Calculated properties

DFT-r2SCAN run on YMgGa3 (Cmcm) (remark: metallic, and in good metals electrons carry most of the heat) finished: ratio of bulk modulus to shear modulus = 1.54, compressional wave velocity = 5.00 km s⁻¹, transverse acoustic velocity = 2.95 km s⁻¹, Debye velocity = 3.27 km s⁻¹, θ_Debye = 355 K, κL,min = 0.81 W m-1 K-1
DFT-r2SCAN run on MgNiIn2 (Cmcm) (remark: metallic, and in good metals electrons carry most of the heat) finished: ratio of bulk modulus to shear modulus = 2.68, compressional wave velocity = 4.14 km s⁻¹, transverse acoustic velocity = 2.07 km s⁻¹, Debye velocity = 2.32 km s⁻¹, θ_Debye = 258 K, κL,min = 0.64 W m-1 K-1
DFT-r2SCAN run on Ti2VAu (P42/mmc) (remark: metallic, and in good metals electrons carry most of the heat) finished: ratio of bulk modulus to shear modulus = 1.90, compressional wave velocity = 5.27 km s⁻¹, transverse acoustic velocity = 2.93 km s⁻¹, Debye velocity = 3.26 km s⁻¹, θ_Debye = 386 K, κL,min = 0.98 W m-1 K-1
DFT-r2SCAN run on Ni19Ge12 (C2) (remark: metallic, and in good metals electrons carry most of the heat) finished: ratio of bulk modulus to shear modulus = 2.79, compressional wave velocity = 5.43 km s⁻¹, transverse acoustic velocity = 2.68 km s⁻¹, Debye velocity = 3.00 km s⁻¹, θ_Debye = 387 K, κL,min = 1.1 W m-1 K-1
r2SCAN+rVV10 run on Ba4BiPO (I4mm) finished: ratio of bulk modulus to shear modulus = 1.99, compressional wave velocity = 3.40 km s⁻¹, transverse acoustic velocity = 1.87 km s⁻¹, Debye velocity = 2.08 km s⁻¹, θ_Debye = 190 K, κL,min = 0.37 W m-1 K-1
DFT-r2SCAN run on La2Rh4AuSb3 (P-4m2) (remark: metallic, and in good metals electrons carry most of the heat) finished: ratio of bulk modulus to shear modulus = 4.26, compressional wave velocity = 4.14 km s⁻¹, transverse acoustic velocity = 1.75 km s⁻¹, Debye velocity = 1.98 km s⁻¹, θ_Debye = 212 K, κL,min = 0.55 W m-1 K-1
DFT-r2SCAN run on iron thiogallate (I-42m) finished: ratio of bulk modulus to shear modulus = 1.68, compressional wave velocity = 4.94 km s⁻¹, transverse acoustic velocity = 2.85 km s⁻¹, Debye velocity = 3.16 km s⁻¹, θ_Debye = 341 K, κL,min = 0.78 W m-1 K-1
r2SCAN+U run on nickel titanate (P1) finished: ratio of bulk modulus to shear modulus = 2.22, compressional wave velocity = 7.93 km s⁻¹, transverse acoustic velocity = 4.21 km s⁻¹, Debye velocity = 4.70 km s⁻¹, θ_Debye = 647 K, κL,min = 1.9 W m-1 K-1
DFT-r2SCAN run on cesium tetrafluoroaluminate (P-62m) finished: ratio of bulk modulus to shear modulus = 1.62, compressional wave velocity = 4.19 km s⁻¹, transverse acoustic velocity = 2.44 km s⁻¹, Debye velocity = 2.71 km s⁻¹, θ_Debye = 320 K, κL,min = 0.79 W m-1 K-1
r2SCAN+rVV10 run on Ba2RhPtN (P4/mmm) (remark: metallic, and in good metals electrons carry most of the heat) finished: ratio of bulk modulus to shear modulus = 2.27, compressional wave velocity = 3.81 km s⁻¹, transverse acoustic velocity = 2.01 km s⁻¹, Debye velocity = 2.24 km s⁻¹, θ_Debye = 232 K, κL,min = 0.53 W m-1 K-1
r2SCAN+U run on Cs2RbMn2F7 (I4/mmm) finished: ratio of bulk modulus to shear modulus = 2.28, compressional wave velocity = 3.96 km s⁻¹, transverse acoustic velocity = 2.08 km s⁻¹, Debye velocity = 2.33 km s⁻¹, θ_Debye = 265 K, κL,min = 0.66 W m-1 K-1
DFT-r2SCAN run on Y3Mg2Pt3In (Amm2) (remark: metallic, and in good metals electrons carry most of the heat) finished: ratio of bulk modulus to shear modulus = 3.20, compressional wave velocity = 3.97 km s⁻¹, transverse acoustic velocity = 1.86 km s⁻¹, Debye velocity = 2.10 km s⁻¹, θ_Debye = 225 K, κL,min = 0.56 W m-1 K-1
DFT-r2SCAN run on tungsten trioxide (P-42_1m) finished: ratio of bulk modulus to shear modulus = 1.91, compressional wave velocity = 5.91 km s⁻¹, transverse acoustic velocity = 3.28 km s⁻¹, Debye velocity = 3.66 km s⁻¹, θ_Debye = 448 K, κL,min = 1.2 W m-1 K-1 [expt.: WO3 (phase not stated): Debye temperature 380 K (1 to 55 K, calorimetric, heat capacity)]
DFT-r2SCAN run on Ca3Tl (Fm-3m) (remark: metallic, and in good metals electrons carry most of the heat) finished: ratio of bulk modulus to shear modulus = 1.86, compressional wave velocity = 3.15 km s⁻¹, transverse acoustic velocity = 1.76 km s⁻¹, Debye velocity = 1.96 km s⁻¹, θ_Debye = 183 K, κL,min = 0.36 W m-1 K-1
r2SCAN+rVV10 run on C28H22Ag2Cl2O8 (P-1) finished: ratio of bulk modulus to shear modulus = 3.29, compressional wave velocity = 3.31 km s⁻¹, transverse acoustic velocity = 1.54 km s⁻¹, Debye velocity = 1.73 km s⁻¹, θ_Debye = 240 K, κL,min = 0.77 W m-1 K-1
r2SCAN+U run on ZnCrSF5 (P1) finished: ratio of bulk modulus to shear modulus = 1.51, compressional wave velocity = 3.86 km s⁻¹, transverse acoustic velocity = 2.29 km s⁻¹, Debye velocity = 2.54 km s⁻¹, θ_Debye = 299 K, κL,min = 0.74 W m-1 K-1
DFT-r2SCAN run on LaMg6Ag (R-3m) (remark: metallic, and in good metals electrons carry most of the heat) finished: ratio of bulk modulus to shear modulus = 2.03, compressional wave velocity = 4.47 km s⁻¹, transverse acoustic velocity = 2.44 km s⁻¹, Debye velocity = 2.72 km s⁻¹, θ_Debye = 280 K, κL,min = 0.62 W m-1 K-1
r2SCAN+rVV10 run on In2Sn2Se5 (C2/m) finished: ratio of bulk modulus to shear modulus = 1.95, compressional wave velocity = 2.95 km s⁻¹, transverse acoustic velocity = 1.63 km s⁻¹, Debye velocity = 1.82 km s⁻¹, θ_Debye = 176 K, κL,min = 0.37 W m-1 K-1
r2SCAN+U+rVV10 run on C6H12CaMnO12 (C2/c) finished: ratio of bulk modulus to shear modulus = 2.29, compressional wave velocity = 4.95 km s⁻¹, transverse acoustic velocity = 2.60 km s⁻¹, Debye velocity = 2.91 km s⁻¹, θ_Debye = 414 K, κL,min = 1.3 W m-1 K-1
DFT-r2SCAN run on zirconium cobalt hydride (Cmcm) (remark: metallic, and in good metals electrons carry most of the heat) finished: ratio of bulk modulus to shear modulus = 1.79, compressional wave velocity = 6.40 km s⁻¹, transverse acoustic velocity = 3.62 km s⁻¹, Debye velocity = 4.03 km s⁻¹, θ_Debye = 600 K, κL,min = 1.9 W m-1 K-1
DFT-r2SCAN run on Cr3TaS8 (R-3m) (remark: metallic, and in good metals electrons carry most of the heat) finished: ratio of bulk modulus to shear modulus = 1.99, compressional wave velocity = 4.44 km s⁻¹, transverse acoustic velocity = 2.43 km s⁻¹, Debye velocity = 2.71 km s⁻¹, θ_Debye = 303 K, κL,min = 0.73 W m-1 K-1
r2SCAN+rVV10 run on HfTi4Te10 (P-3m1) (remark: metallic, and in good metals electrons carry most of the heat) finished: ratio of bulk modulus to shear modulus = 1.47, compressional wave velocity = 2.98 km s⁻¹, transverse acoustic velocity = 1.78 km s⁻¹, Debye velocity = 1.97 km s⁻¹, θ_Debye = 193 K, κL,min = 0.40 W m-1 K-1
r2SCAN+rVV10 run on PH4I (P4/nmm) finished: ratio of bulk modulus to shear modulus = 1.77, compressional wave velocity = 3.17 km s⁻¹, transverse acoustic velocity = 1.80 km s⁻¹, Debye velocity = 2.00 km s⁻¹, θ_Debye = 241 K, κL,min = 0.62 W m-1 K-1
DFT-r2SCAN run on Mg2HfO4 (C2/m) finished: ratio of bulk modulus to shear modulus = 2.21, compressional wave velocity = 6.51 km s⁻¹, transverse acoustic velocity = 3.46 km s⁻¹, Debye velocity = 3.87 km s⁻¹, θ_Debye = 493 K, κL,min = 1.4 W m-1 K-1
DFT-r2SCAN run on MgTiIrIn (F-43m) finished: ratio of bulk modulus to shear modulus = 3.26, compressional wave velocity = 4.66 km s⁻¹, transverse acoustic velocity = 2.18 km s⁻¹, Debye velocity = 2.45 km s⁻¹, θ_Debye = 286 K, κL,min = 0.77 W m-1 K-1
DFT-r2SCAN run on Zr3NiIrAuAl3 (P-6) (remark: metallic, and in good metals electrons carry most of the heat) finished: ratio of bulk modulus to shear modulus = 2.01, compressional wave velocity = 5.47 km s⁻¹, transverse acoustic velocity = 2.99 km s⁻¹, Debye velocity = 3.34 km s⁻¹, θ_Debye = 384 K, κL,min = 0.95 W m-1 K-1
r2SCAN+U run on FeAlW2O8 (P-1) finished: ratio of bulk modulus to shear modulus = 2.20, compressional wave velocity = 6.84 km s⁻¹, transverse acoustic velocity = 3.64 km s⁻¹, Debye velocity = 4.07 km s⁻¹, θ_Debye = 555 K, κL,min = 1.6 W m-1 K-1
DFT-r2SCAN run on Ba5B4TeO14 (P4/mnc) finished: ratio of bulk modulus to shear modulus = 2.27, compressional wave velocity = 4.83 km s⁻¹, transverse acoustic velocity = 2.54 km s⁻¹, Debye velocity = 2.85 km s⁻¹, θ_Debye = 349 K, κL,min = 0.94 W m-1 K-1
DFT-r2SCAN run on MnGeO (Imm2) (remark: metallic, and in good metals electrons carry most of the heat) finished: ratio of bulk modulus to shear modulus = 2.40, compressional wave velocity = 4.59 km s⁻¹, transverse acoustic velocity = 2.38 km s⁻¹, Debye velocity = 2.66 km s⁻¹, θ_Debye = 327 K, κL,min = 0.89 W m-1 K-1
DFT-r2SCAN run on CrRu4Al3 (I4/mmm) (remark: metallic, and in good metals electrons carry most of the heat) finished: ratio of bulk modulus to shear modulus = 1.97, compressional wave velocity = 6.91 km s⁻¹, transverse acoustic velocity = 3.80 km s⁻¹, Debye velocity = 4.24 km s⁻¹, θ_Debye = 535 K, κL,min = 1.5 W m-1 K-1
r2SCAN+rVV10 run on orthorhombic GeS2 (Fdd2) finished: ratio of bulk modulus to shear modulus = 1.58, compressional wave velocity = 3.77 km s⁻¹, transverse acoustic velocity = 2.21 km s⁻¹, Debye velocity = 2.45 km s⁻¹, θ_Debye = 248 K, κL,min = 0.53 W m-1 K-1 [expt.: GeS2 (amorphous): Debye temperature 170 K (low-temperature limit)]
r2SCAN+rVV10 run on BaCa2P2 (P-3m1) finished: ratio of bulk modulus to shear modulus = 1.75, compressional wave velocity = 5.02 km s⁻¹, transverse acoustic velocity = 2.86 km s⁻¹, Debye velocity = 3.18 km s⁻¹, θ_Debye = 303 K, κL,min = 0.61 W m-1 K-1